KLiCu₂Cl₄ in No. 23 was studied in DFT (LDA), where its lowest optical phonon at the zone centre (negative if imaginary) equals 31.50 cm⁻¹.
A neutral Rb vacancy in RbK2Bi in Fm-3m (32-atom cell, from the pure elements) was studied in DFT-r2SCAN, where its formation energy equals 0.75 eV.